When a (010)-oriented surface of orthorhombic CaRh2B2 [Fddd] (t_film = 6.9 Å) is calculated with r2SCAN meta-GGA, the average DOS within approximately ±0.2 eV of the Fermi level is 0.371 states/eV per atom. When monoclinic La2NiAu2 [C2/m] is calculated with HSE06 hybrid DFT, the average DOS within approximately ±0.2 eV of the Fermi level is 0.450 states/eV per atom. We ran HSE06 hybrid DFT on a (111)-oriented surface of L12 UIr3 (t_film = 9.2 Å) and found that its average DOS within approximately ±0.2 eV of the Fermi level is 0.719 states/eV per atom. We ran BEEF-vdW on a (11-20)-oriented surface of trigonal BaIrPdO6 [P312] (t_film = 10.5 Å) and found that its average DOS within approximately ±0.2 eV of the Fermi level is 0.702 states/eV per atom and its highest spin magnetic moment among all atomic sites is 0.001 μ_B. When a (010)-oriented surface of monoclinic Hf2Se3 [C2/c] (t_film = 22.3 Å) is calculated with r2SCAN meta-GGA, the average DOS within approximately ±0.2 eV of the Fermi level is 0.477 states/eV per atom. When the (10-11) surface of Sc2Hf3N4 [P-3m1] (10.8 Å film) is calculated with HSE06 hybrid DFT, the average DOS within approximately ±0.2 eV of the Fermi level is 0.227 states/eV per atom. We ran r2SCAN+D3(BJ)-ATM on a (10-11)-oriented surface of hcp aluminium (t_film = 6.5 Å) and found that its average DOS within approximately ±0.2 eV of the Fermi level is 0.409 states/eV per atom. When SrInN [P4/nmm] is calculated with rMS-RPBEl, the average DOS within approximately ±0.2 eV of the Fermi level is 0.169 states/eV per atom. When a (100)-oriented surface of tetragonal YNiCuSi2 [I-4m2] (t_film = 11.8 Å) is calculated with r2SCAN meta-GGA, the average DOS within approximately ±0.2 eV of the Fermi level is 0.497 states/eV per atom. When a sheet of HfVS2Se2 [Cm] (2 layers) is calculated with optPBE-vdW, the average DOS within approximately ±0.2 eV of the Fermi level is 0.445 states/eV per atom, the spin polarization near E_F is 83.71 % and the highest spin magnetic moment among all atomic sites is 1.186 μ_B. When a (10-10)-oriented surface of rhombohedral Li2BaMg2Si2 [R-3m] (t_film = 6.5 Å) is calculated with rMS-RPBEl, the average DOS within approximately ±0.2 eV of the Fermi level is 0.374 states/eV per atom. When orthorhombic LaY2RhPd2Sn3 [Amm2] is calculated with DFT (PBEsol), the average DOS within approximately ±0.2 eV of the Fermi level is 0.502 states/eV per atom. We ran DFT (PBEsol) on a (10-11)-oriented surface of mu-phase Ta7Fe6 (t_film = 4.2 Å) and found that its average DOS within approximately ±0.2 eV of the Fermi level is 1.323 states/eV per atom, its spin polarization near E_F is -11.23 % and its highest spin magnetic moment among all atomic sites is 2.310 μ_B. We ran r2SCAN meta-GGA on a (110)-oriented surface of tetragonal VCo8 [I4/mmm] (t_film = 15.7 Å) (remark: doubtful) and found that its average DOS within approximately ±0.2 eV of the Fermi level is 0.733 states/eV per atom, its spin polarization near E_F is -51.99 % and its highest spin magnetic moment among all atomic sites is 1.885 μ_B. We ran HSE06 hybrid DFT on tetragonal LaGa3Al [I4mm] and found that its average DOS within approximately ±0.2 eV of the Fermi level is 0.297 states/eV per atom. We ran DFT (PBEsol) on the (110) surface of Ta2Ru3 [I4/mmm] (8.9 Å film) and found that its average DOS within approximately ±0.2 eV of the Fermi level is 0.981 states/eV per atom. When a (11-20)-oriented surface of hexagonal HfCu2 [P6/mmm] (t_film = 8.4 Å) is calculated with HSE06 hybrid DFT (remark: doubtful), the average DOS within approximately ±0.2 eV of the Fermi level is 0.542 states/eV per atom. We ran BLYP on tetragonal LaYAuZn [P4mm] and found that its average DOS within approximately ±0.2 eV of the Fermi level is 0.897 states/eV per atom and its average electron speed at the Fermi level is 3.090 10⁵ m/s. We ran HSE03 on a (110)-oriented surface of monoclinic In3Se4 [C2/m] (t_film = 11.4 Å) and found that its average DOS within approximately ±0.2 eV of the Fermi level is 0.219 states/eV per atom. When MgIrZn [I4mm] is calculated with r2SCAN+SOC, the average DOS within approximately ±0.2 eV of the Fermi level is 0.257 states/eV per atom and the average electron speed at the Fermi level is 7.426 10⁵ m/s. When a (100)-oriented surface of monoclinic BaSrRhO3 [C2/m] (t_film = 6.5 Å) is calculated with r2SCAN+D3(BJ), the average DOS within approximately ±0.2 eV of the Fermi level is 0.376 states/eV per atom. We ran SCAN+rVV10 on a film with its surfaces parallel to the (100) planes of dinickel silicide (Ni2Si) (around 8 angstroms thick, outermost nickel swapped out for cobalt) and found that its average DOS within approximately ±0.2 eV of the Fermi level is 0.341 states/eV per atom, its spin polarization near E_F is -5.27 % and its highest spin magnetic moment among all atomic sites is 1.265 μ_B. We ran MS-PBEl on trigonal CsLiHgF6 [P312] and found that its average DOS within approximately ±0.2 eV of the Fermi level is 1.101 states/eV per atom. When a sheet of Mo2ReS4Se2 [Cm] (2 layers) is calculated with optB88-vdW, the average DOS within approximately ±0.2 eV of the Fermi level is 0.594 states/eV per atom.